At the rev-vdW-DF2 level, the decomposition of surface-bound SiHBr to surface-bound SiH and bromine adatom on W(110) (remark: this method missed its lab check) shows an energy barrier for the surface reaction from the adsorbed initial state of 0.25 eV.
At the LC-ωPBE-D3(BJ)/SMD//B3LYP-D4 level, the aqueous cleavage of the Si-O bond of Si(OH)2-O in the ring Si(OH)2O(Si(OH)2O)2 (a cluster model of strained SiO2) by H3PO4 (3 additional explicit water molecules, 1 M etchant, associative mechanism) (remark: this method missed its lab check; the change with temperature is unreliable) shows a log10 of the Eyring rate constant per bond (s⁻¹) at 80 °C and 1 M etchant of 0.3 and a log10 of the Eyring rate constant per bond (s⁻¹) at 160 °C and 1 M etchant of 0.3.
According to PBEsol, randomly distributed Si vacancies in orthorhombic TiSi$_2$ in Cmcm (c = 12.1/100 per lattice site, or 18% relative to Si sites only) has a shortest Ti–Ti distance of 2.91 Å, a minimum Ti–Si nearest-neighbor distance of 2.46 Å and a shortest Si–Si distance of 2.31 Å.
At the PBEsol on rescaled r2SCAN geometries level, (111) cleavage through a layer of substitutional Re on Cu sites in cubic Cu in Fm-3m (4.52 Re atoms/nm² (1 per 4 primitive surface cells), charge-neutral supercell, cleaved between atomic layers 2.06 Å apart) (remark: not checked against measurements; may be of another magnetic state) shows a W$_{sep}$(with Re) − W$_{sep}$(pure) per Re atom for rigid cleavage of 0.54 eV, an ideal cleavage strength (rigid separation, estimated at the opening where the r2SCAN stress peaks) of 27.0 GPa and a relative shift of the maximum traction from the pure-crystal value, estimated at the opening of maximum traction in r2SCAN of 13.9 %.
According to DD-RSH-CAM, hafnium on the indium site (Hf$_{\mathrm{In}}$) in rhombohedral ZnInGaO$_4$ in R3m has a nearest-neighbour Hf–O distance, charge state +1 of 2.10 Å and a Hf off-site displacement, q = +1 of 0.09 Å.
At the HSE06 level, H interstitial in amorphous In-Zn-O (In:Zn = 1:2) (mean over 6 sites with 2 Zn around the site, Fermi level at the conduction band minimum, against ½H2) (remark: a learned potential made the glass; not checked against measurements; some of its traps are shallow in r2SCAN, and may ionise in a larger cell) shows a formation energy E$_{form}$ at net charge -1, using only hydride-type structures at net charge -1 of 0.96 eV.
At the rev-vdW-DF2 level, interstitial W inside the layer in free-standing monolayer WSSe (Janus 2H) (remark: the same atoms are lower as another defect; such values missed their lab check) shows an E(0/+1) - E$_{VBM}$ of -0.04 eV, an E$_{CBM}$ - E(0/+1) of 1.78 eV and an ε(+1/0) − E$_{vac}$ of -5.68 eV.
According to transition-state theory on HSE06-D3(BJ)//r2SCAN+rVV10, the reaction SiHCl3(g) → SiHCl2* + Cl* (dissociative adsorption; the two halves go to the two atoms of one dimer) at whichever two nearby dimer atoms give the lowest path (bare Si and bare Si) on clean strained-Si (001) surface (2×1, −1.5% in-plane strain) (surface supercell of 2.29 nm²) (remark: r2SCAN+rVV10 missed its lab check on barriers) has a log10 k$_{ads}$→TS (k in s⁻¹) at 800 °C of 11.2 and a log10 k$_{ads}$→TS (k in s⁻¹) at 1000 °C of 11.3.
According to PBEsol on r2SCAN geometries, an excess Sb atom in non-crystalline Si$_3$N$_4$ (+2 charge state, Fermi level at the middle of the gap, averaged over supercells using the most stable site in each) (remark: not checked against measurements; a learned potential made the glass; the guest binds to a flaw of the glass in some cells) has a solution energy relative to bulk Sb of 3.75 eV and an E$_{sol}$ vs. isolated Sb atom of 0.65 eV.
At the transition-state theory on r2SCAN+rVV10 level, the reaction SiH4(g) → SiH3* + H* (dissociative adsorption) at the two atoms of one dimer (bare Si and bare Si) on clean Si(001)-2×1, with one Ge atom in the nearest like top site that isn't bonded to the site (2.36 nm² cell) (remark: this method missed its lab check on barriers) shows a log10 k$_{ads}$→TS (k in s⁻¹) at 800 °C of 11.0 and a log10 k$_{ads}$→TS (k in s⁻¹) at 1000 °C of 11.2.
At the LAK ΔSCF on r2SCAN geometries level, an O atom (neighbours Zn at 1.93 Å (which has 4 O), Zn at 1.95 Å (4 O), In at 2.14 Å (6 O), Ga at 2.16 Å (5 O); 3.12 Å from the defect) at an O vacancy (charge 0; the missing O was bonded to 1 Ga and 2 Zn; nearest metals Ga at 1.6 Å, Zn at 1.6 Å, Zn at 2.8 Å, Zn at 3.0 Å and Zn at 3.3 Å) in a-InGaZnO (In:Ga:Zn = 2:1:1) (remark: not checked against measurements; a learned potential made the glass) shows an O 1s chemical shift in binding energy, referenced to the average of all O sites in the defect-free film of -0.15 eV.
According to r2SCAN+rVV10, amorphous SiO$_2$ with OH (rearranged, 5.5 HF adsorbed per nm²) (cell area 1.45 nm²) (remark: a rebuilt layer, which a real surface needn't reach; one patch of a glass that a learned potential made) has a ⟨q$_{Bader}$⟩ before modification, lifted surface Si bonded to 3 added F of 3.37 e, an average Bader charge after modification on lifted surface Si bonded to 3 added F of 3.39 e, a ⟨d(Si–O)⟩ before modification (unbroken back bonds, lifted surface Si bound to 3 added F) of 1.620 Å and a final mean length of the Si–O back bonds that survive modification, for surface Si lifted and bonded to 3 added F of 1.656 Å.